Simulation summary

AlAs2B (R3m, rhombohedral) by r²SCAN → lowest optical phonon at the zone centre (negative if imaginary) 96.21 cm⁻¹
AlCNZr (P4/mmm, tetragonal) by r²SCAN → lowest optical phonon at the zone centre (negative if imaginary) -109.2 cm⁻¹
I3Sb, nanosheet by LDA → lowest optical phonon at the zone centre (negative if imaginary) 30.52 cm⁻¹
cubic perovskite O3SrTi, +3% [001] uniaxial strain by GGA-PBE → lowest optical phonon at the zone centre (negative if imaginary) -238.0 cm⁻¹
fluorite-type CoSi2 (Fm-3m), -2.25% biaxial strain in the (111) plane by GGA-PBEsol → lowest optical phonon at the zone centre (negative if imaginary) 345.3 cm⁻¹
trigonal Te (P3121), -1.5% biaxial strain in the (10-10) plane by PET-MAD-S 1.6+D3(BJ) (machine-learned potential) → lowest optical phonon at the zone centre (negative if imaginary) 87.49 cm⁻¹
BiCl2CuS (Cmcm, orthorhombic), -2% [010] uniaxial strain by MACE-MPA-0 (machine-learned potential) → lowest optical phonon at the zone centre (negative if imaginary) -46.42 cm⁻¹
ordered Sn0.2Si0.8C (R3m, rhombohedral) by MACE-MPA-0 (machine-learned potential) → lowest optical phonon at the zone centre (negative if imaginary) 92.70 cm⁻¹
Al3Ga2N6Sc (C2/m, monoclinic) by GGA-PBEsol → lowest optical phonon at the zone centre (negative if imaginary) 161.6 cm⁻¹
tetragonal S2Si (I-42d, tetragonal), -1.5% [100] uniaxial strain by GGA-PBEsol → lowest optical phonon at the zone centre (negative if imaginary) 114.8 cm⁻¹
HfSSe (C2/m) by rev-vdW-DF2 → lowest optical phonon at the zone centre (negative if imaginary) 56.32 cm⁻¹
F2HNa (R-3m, rhombohedral), -3.6% [0001] uniaxial strain by PBE+D3(BJ) (remark: doubtful) → lowest optical phonon at the zone centre (negative if imaginary) 156.6 cm⁻¹
C2SiTi (R3m, rhombohedral), under biaxial strain of -2% in the (0001) plane by GGA-PBEsol → lowest optical phonon at the zone centre (negative if imaginary) 151.9 cm⁻¹, mean electronic relative permittivity 13.58, long-wavelength refractive index (mean over directions) 3.685
LaAu (Cmcm), -1% biaxial strain in the (001) plane by PET-OMat-S (machine-learned potential) → lowest optical phonon at the zone centre (negative if imaginary) 56.45 cm⁻¹
ordered Cd0.5Hg0.5Se0.5Te0.5 (P3m1, trigonal) by r²SCAN → lowest optical phonon at the zone centre (negative if imaginary) 21.18 cm⁻¹
RbBrF6 (R-3), on the lattice of CsBrF6 by GGA-PBEsol (remark: doubtful) → lowest optical phonon at the zone centre (negative if imaginary) 40.49 cm⁻¹
Mo2SSe2Te (P3m1), +2.25% shear strain between [11-20] and [0001] by PBE+D3(BJ) → lowest optical phonon at the zone centre (negative if imaginary) 30.45 cm⁻¹
MoS2Se2Sn (P-6m2, hexagonal), under biaxial strain of +3% in the (0001) plane by rev-vdW-DF2 → lowest optical phonon at the zone centre (negative if imaginary) -66.52 cm⁻¹
LaN2V (P4/mmm, tetragonal) by PET-OMat-S (machine-learned potential) (remark: not the ground state) → lowest optical phonon at the zone centre (negative if imaginary) -362.6 cm⁻¹
Mo2N3W (Cmc2_1, orthorhombic) by MACE-MPA-0 (machine-learned potential) → lowest optical phonon at the zone centre (negative if imaginary) 110.7 cm⁻¹
ordered Hf0.5Ti0.5O2 (I-4m2, tetragonal), +2% strain along the [001] axis, no transverse cell relaxation by GGA-PBEsol → lowest optical phonon at the zone centre (negative if imaginary) -116.3 cm⁻¹
GeSi9 (R3m) by GGA-PBE → lowest optical phonon at the zone centre (negative if imaginary) 69.56 cm⁻¹
B2InN3 (Cmc2_1, orthorhombic), under biaxial strain of -1.5% in the (100) plane by PET-OMAD-S (machine-learned potential) → lowest optical phonon at the zone centre (negative if imaginary) 94.42 cm⁻¹
AgAuPb2 (Fm-3m, cubic) by GGA-PBE → lowest optical phonon at the zone centre (negative if imaginary) 48.98 cm⁻¹